Simulation summary

r2SCAN with HSE06 band edges predicts that a phosphorus substitutional on oxygen (PO) in C-type dysprosium(III) oxide (μ_P = 0 eV and μ_O = 0 eV, referenced to the elements) (remark: an unsure finite-size correction; the guest's 4f shell is frozen; not checked against measurements) has a charge-state +7 formation energy (E_F at the VB maximum) of -7.76 eV and a charge-state +6 formation energy (E_F at the VB maximum) of -6.09 eV.

GGA-PBEsol predicts that the band of the symmetric Mo-C stretch of CH3 bonded to three Mo (one mode per cell) at the reacting site after the step AlMe2(OiPr) → AlMe(OiPr)* + Me* on clean Mo(110) (1.1 nm² surface cell) (remark: such values missed their lab check in r2SCAN+rVV10; the product may have lower forms) has a harmonic frequency ω of 399 1/cm.

r2SCAN+rVV10 gives a single In adatom at a type-A step edge (square microfacet) of Pt(111) (remark: this method missed its lab check on barriers; the slab's magnetism may be an artefact) an upper-terrace diffusion barrier (hopping) of 0.112 eV, a diffusion barrier for hopping along the lower step edge of 0.407 eV, an E_hop for descent over the step (from the upper edge) of 0.188 eV, an ES barrier for descent by hopping, E_saddle(step) − E_saddle(terrace) of 0.122 eV, a step-down diffusion barrier via atomic exchange, relative to the upper-edge site of 0.626 eV and an additional step-edge barrier for exchange descent, taken as descent saddle energy minus terrace saddle energy of 0.560 eV.

rev-vdW-DF2 gives Sc(Me-amd)Cp2 adsorbed on Al/Sc-terminated Al3Sc(111) precovered with 10.3 Sc per nm² (2.03 nm² cell, Me-amd: N,N'-dimethylacetamidinate) (remark: this method missed its lab check on clean surfaces; the program warned about an electronic state; an adsorbate's ring lies on the surface, and has nearly left its metal; an adsorbed state may be short-lived; it may split as it lands) a surface binding energy of the adsorbate, E_b (negative if bound) of -4.18 eV.

LAK + Landauer transport gives (011)-twinned MnP-type NiSi with Si replaced by Mo at the twin boundary (3.01 solute atoms/nm²) (remark: the same calculation in r2SCAN missed its lab check on pure metals' clean boundaries; the solute hardly binds there; the solute's site lies off the boundary plane; the solute changed the boundary's structure; may not be converged) a solute contribution to the specific grain boundary resistance of 0.64 fΩ m², an area-normalized resistance of 2.52 fΩ m², a mean electron reflection probability of 58.6 % and a G/A (Landauer) of 0.2321 ×10¹⁵ S/m².

TASK on r2SCAN geometries predicts that 0.781 at.% Ti-substituted Si (Fd-3m, impurity density 3.9×10²⁰ cm⁻³) (neutral dopants on a regular lattice, r2SCAN cell of the dopant-free crystal, SOC off) (remark: not checked against measurements) has a number of delocalized host-band carriers per dopant atom of 0.00.

HSE06 on r2SCAN geometries predicts that an In atom (bonded to 5 O at 2.09 to 2.22 Å) (the lower in coupling of 2 such) in amorphous indium zinc oxide with an atomic In:Zn ratio of 5:1 (quenched sample no. 6, free of defects) (remark: such values missed their lab check, which had only other elements; a learned potential made the glass) has a ¹¹⁵In nuclear quadrupole coupling constant (C_Q) of 138 MHz.

HSE predicts that near-interfacial nitrogen vacancy in the Si₃N₄/GaN(11̄00) system (GaN side of interface 2, depth 4.4 Å, 4 Ga first neighbours) (remark: one site in one model; this method missed its lab check) has a vertical charge transition level above the GaN VBM (charge 0 → -1) of 3.79 eV, a structural relaxation energy after vertical charging, q = 0 to q = -1 of 0.70 eV, a vertical charge transition level above the GaN VBM (charge -1 → 0) of 2.33 eV, a structural relaxation energy after vertical charging, q = -1 to q = 0 of 0.76 eV and a mass-weighted distortion ΔQ (0/-1) of 3.0 amu^½ Å.

rev-vdW-DF2 gives an ordered monolayer of the phosphonic acid C4H11O3P (R-PO(OH)2 → RPO3H* + H*, R = butyl, H* on a surface anion) on bare tetragonal SrTiO3(001), SrO-ended (areal density 4.95 nm⁻², 3-molecule supercell) (remark: this kind of calculation missed its lab check; such changes were mostly too negative) a ΔWF upon coating (vacuum-level offset, band bending not included) of 1.96 eV.

CCSD(T)//ωB97X-D3(BJ) predicts that the gas-phase dissociative ionization e⁻ + AuMe3(PMe3) → AuMe2(PMe3)⁺ + CH3 + 2 e⁻ (remark: not checked against measurements) has a reaction threshold energy from thermochemistry at 0 K of 8.32 eV.

r2SCAN+rVV10 predicts that a shorted capacitor of wurtzite Al0.67Sc0.33N (0001) between Ti-ended TiN(111) electrodes (8 cation planes thick, ordered alloy with zigzag chains of the rarer cation, rock-salt TiN strained to fit the film, single domain, with In in place of all the outermost cations at its top interface, polarized away from the top interface) (remark: not checked against measurements; the electrode is strained by up to 5.6%; an interface reacted) has a top-contact Schottky barrier for electrons minus that of the stoichiometric contact of 1.20 eV.

rev-vdW-DF2 predicts that HBr* decomposition into Br* and H* on the Si-terminated (112) surface of the tetragonal polymorph of MoSi₂ precovered with 6.5 Br atoms per nm² (supercell area of 1.24 nm²) (remark: this method missed its lab check on clean surfaces' barriers; the surface itself rearranges; the layer has a lower arrangement that the search missed) has an E_a from the adsorbed reactant of 0.36 eV.

G0W0@ωB97X-D3(BJ)//ωB97X-D3(BJ) gives gaseous AlHEt (name: ethylhydridoaluminium) (remark: not checked against measurements) a binding energy of occupied level 7, counted from the highest, with levels of like energy grouped of 13.6 eV, a binding energy of occupied level 8, counted from the highest, with levels of like energy grouped of 14.8 eV, a binding energy of occupied level 9, counted from the highest, with levels of like energy grouped of 15.3 eV, a binding energy of occupied level 10, counted from the highest, with levels of like energy grouped of 20.2 eV and a binding energy of occupied level 11, counted from the highest, with levels of like energy grouped of 24.0 eV.

PBEsol on HSE06 geometries predicts that a nickel substitutional on zirconium (NiZr) in monoclinic zirconium oxide (charge 0, spin 1, about C1 symmetry, nucleus: O with 1 Ni at 1.87 Å and 2 Zr at 2.06 to 2.14 Å, 1.87 Å from the atom with the most spin) (remark: a lower, rearranged state exists; not a gapped ground state in this method) has an isotropic part of the ¹⁷O hyperfine tensor of -5.00 MHz, a ¹⁷O anisotropic HFCC A_aniso (A∥ = A_iso + 2A_aniso) of -1.09 MHz, a quadrupolar coupling constant χ of oxygen-17 of -5.88 MHz and a site spin magnetisation (Voronoi-cell integration) of 0.010 electrons.

harmonic transition-state theory on rev-vdW-DF2 gives COOH(ads) → CO(ads) + OH(ads) on mixed-terminated (Al/Ru) RuAl(110) (remark: this method missed its lab check on barriers; the saddle is mainly another motion than the bond's breaking) a log₁₀ of the forward rate constant k_f (s⁻¹) at 200 °C of 8.5, a log₁₀ of the forward rate constant k_f (s⁻¹) at 300 °C of 9.2, a log₁₀ of the forward rate constant k_f (s⁻¹) at 400 °C of 9.7 and a lg(k_rev/s⁻¹) at 300 °C, site-normalised, unit coverages of -3.5.

HSE predicts that the boron-titanium pair (BSi–TiSi) in beta-trisilicon tetranitride (P6₃/m) (lowest formation energy configuration for each q) (remark: not checked against measurements) has a (0/-1) thermodynamic transition level above the valence band edge of 0.78 eV, a pressure dependence of the (0/-1) level above E_V, d(E_T − E_V)/dP of -1 meV/GPa and a d(E_C − E_T)/dp, 0/-1 level of 15 meV/GPa.

HSE06 on r2SCAN geometries gives an O atom (neighbours Ga at 1.86 Å (which has 5 O), Ga at 1.86 Å (3 O); 3.15 Å from the defect) at an O vacancy (charge 0; the missing O was bonded to 3 Ga; nearest metals Ga at 1.5 Å, Ga at 1.7 Å, Ga at 2.5 Å, Ga at 3.3 Å and Ga at 3.5 Å) in amorphous In-Ga-Zn-O (In:Ga:Zn = 1:4:1) (remark: such values missed their lab check; a learned potential made the glass) a C_Q(¹⁷O) of 6.75 MHz and an asymmetry parameter η of the electric field gradient tensor of 0.39.

r2SCAN+rVV10 gives interstitial carbon (Cᵢ) in clausthalite (lead(II) selenide) (remark: the spin is unsure; a lower state may be missing) a no. of unpaired electrons for defect charge +4 of 0.0, a no. of unpaired electrons for defect charge +2 of 0.0, a no. of unpaired electrons for defect charge +1 of 1, a no. of unpaired electrons for defect charge -1 of 1, a C site-projected magnetic moment inside the PAW augmentation sphere, defect charge +1 of 0.25 μ_B and a C site-projected magnetic moment inside the PAW augmentation sphere, defect charge -1 of 0.20 μ_B.

rev-vdW-DF2 predicts that the reaction CH3CH2OH* → CH2CH2OH* + H* on Ru(0001) precovered with 2.9 CH2CHCH2 per nm² (1.02 nm² cell) has a TS C···H distance (bond cleavage) of 1.50 angstrom, a magnitude of the TS imaginary frequency with the slab atoms held fixed of 951 1/cm, a Bader charge on the adsorbate in the transition state (net) of -0.16 e and an E_ZPE(TS) − E_ZPE(IS) of -0.14 eV.

HSE gives Ni on La's site in hexagonal La2O3 (P-3m1) (charge +1, spin 2, about Cs symmetry) (remark: a lower, rearranged state exists) an integrated spin density summed over all La sites of 0.01 electrons, an integrated spin density summed over all Ni sites of 2.08 electrons and an integrated spin density summed over all O sites of 1.91 electrons.

PBEsol ΔSCF on r2SCAN+rVV10 geometries predicts that an O atom (bonded to C) of intact adsorbed CO2 on a-HfO₂ (6.7 F/nm²) (surface coverage 0.84 nm⁻²) (remark: its lab check passed, but had no case like this; one small patch, and a learned potential made the glass; the surface is metastable, as it has a lower form; a bond of the surface opens; less sure, as electrons probably drifted into a level that the hole pulls down) has an O 1s binding energy (referenced to the vacuum level of the adsorbate-free surface, calibrated to one measured line) of 541.15 eV and an oxygen 1s core-electron binding energy shift (ΔCEBE) from the same level in the substrate of 5.38 eV.

harmonic transition-state theory on r2SCAN+rVV10//rev-vdW-DF2 gives the HCHO* → CH₂* + O* step on iridium(111) carrying 2.5 preadsorbed N,N'-dimethylacetamidinate (Me-amd) ligands per nm² (1.61 nm² cell, Me-amd: N,N'-dimethylacetamidinate) (remark: the same calculation in rev-vdW-DF2 missed its lab check on clean surfaces' barriers) a log₁₀ of the forward rate constant k_f (s⁻¹) at 200 °C of 1.4, a log₁₀ of the forward rate constant k_f (s⁻¹) at 300 °C of 3.4, a log₁₀ of the forward rate constant k_f (s⁻¹) at 400 °C of 4.8 and a lg(k_rev/s⁻¹) at 300 °C, site-normalised, unit coverages of 2.3.

r²SCAN gives wurtzite AlN with Y on 16.7% of the cation sites, with the dopants confined to every second basal plane (stress-free, Al40Y8N48 cell, lowest unconstrained path found for polarization reversal in 48 formula units) (remark: not checked against measurements) an energy barrier for polarization reversal of 68.1 meV per formula unit.

binary-encounter-Bethe (BEB) theory on Hartree-Fock orbitals with an ωB97M-V threshold predicts that gaseous MgCp(SiH3) (name: (cyclopentadienyl)(silyl)magnesium) (remark: not checked against measurements) has an electron-impact ionisation rate coefficient for Maxwellian electrons at kT = 2 eV of 9.2e-16 m³/s, an electron-impact ionisation rate coefficient for Maxwellian electrons at kT = 3 eV of 6e-15 m³/s, an electron-impact ionisation rate coefficient for Maxwellian electrons at kT = 5 eV of 3.3e-14 m³/s and an electron-impact ionisation rate coefficient for Maxwellian electrons at kT = 10 eV of 1.5e-13 m³/s.

PBEsol on rescaled r2SCAN geometries predicts that interstitial sulfur (Sᵢ) in titanium disilicide (Cmcm) (ground-state site, S source gas: S₂) (remark: not checked against measurements) has a solution energy E_sol excluding zero-point energy of 3.77 eV and a solution energy E_sol with r²SCAN ZPE of 3.82 eV.

r²SCAN gives a Ga atom (bonded to 4 O; 3.78 Å from the defect) at an O vacancy (charge 0; the missing O was bonded to 1 In and 2 Ga; nearest metals Ga at 1.5 Å, In at 1.8 Å, Ga at 2.3 Å, Ga at 3.2 Å and Ga at 3.4 Å) in amorphous indium gallium oxide with an atomic In:Ga ratio of 1:5 (remark: such values missed their lab check; a learned potential made the glass) a ⁷¹Ga quadrupole coupling C_Q (eQV_zz/h) of -21.2 MHz and an asymmetry parameter η of the electric field gradient tensor of 0.66.

ωB97X-D3(BJ) predicts that the SiI₃CH₃ + HI → SiI₄ + CH₄ protolysis transition state in the gas phase (singlet pathway) has an imaginary frequency ν‡ (absolute value) of 513 1/cm, an additional inter-reactant Si–H bond distance of 1.79 angstrom, a Mayer bond index of the additional Si–H bond joining the two reactants of 0.20 and a total Hirshfeld charge of the reactant 1 fragment of 0.23 e.

LDA on r2SCAN+rVV10 geometries predicts that a short-circuited W(110)/wurtzite Al₀.₆₇Sc₀.₃₃N(0001)/W(110) capacitor (8 cation planes thick, ordered alloy with zigzag chains of the rarer cation, bcc W strained to fit the film, abrupt single-domain model, with 1/3 N added for each outermost cation at its top interface, at the top electrode) (remark: the same calculation in r2SCAN+rVV10 missed its lab check; includes any change in the interface's bonding) has a Φ_n(P away from electrode) − Φ_n(P toward electrode) of -0.33 eV.

r2SCAN+rVV10 predicts that the reaction Ga-O + H2O → Ga-OH + H-O of one molecule with one Ga-O bond in amorphous InGaZnO4 (at one 1.84 Å bond picked as typical, with the attacked Ga bonded to 4 O, and the leaving O to 2 Ga and 1 Zn at angles of 118° and 122° to the bond, in the product) (remark: a learned potential made the glass; other bonds change too; the attacked bond doesn't fully break) has a distance between the attacked Ga and the leaving O of 1.96 angstrom, a Ga–O distance (attacked atom to the molecule's O) of 2.05 angstrom, a distance between the O of the molecule and the transferred H of 3.78 angstrom and an internuclear distance r from the migrating H to the leaving-group O of 1.00 angstrom.

r2SCAN+rVV10 gives antipolar orthorhombic (Pbca) HfO2 with Ca on 6.25% of the cation sites and compensating vacancies on 3.12% of the O sites (clamped to the polar phase's (001) plane at 0% biaxial strain, in its own lowest orientation, one quasi-random Hf30Ca2O62 cell) an ECN(Ca) of 5.8, an average bond length of Ca of 2.311 angstrom, an ECN(Hf) of 6.6, an average bond length of Hf of 2.129 angstrom, an ECN(O) of 3.4 and an average bond length of O of 2.133 angstrom.

LDA predicts that a sheet of NbOI₂-type NbOClBr, Cl side up and Br side down (undistorted form, cell fixed to the polar phase) (remark: not checked against measurements) has an energy relative to the polar phase of 0.66 meV per 8-atom cell.

r2SCAN on r2SCAN+rVV10 geometries gives Si-for-Hf substitution at the (010)-plane 180° ferroelectric domain wall in o-phase (Pca2_1) HfO₂ (tetragonal pattern preserved, polar layers aligned, ε = +1% biaxial ⊥ polar axis, q = 0, site (0, 0, 0) in the non-polar parent cell, 53 Å² of wall per defect, O kept within its cation tetrahedron during wall motion) (remark: not checked against measurements) an energy barrier for moving the defect-free domain wall over the same wall area of 0.330 eV.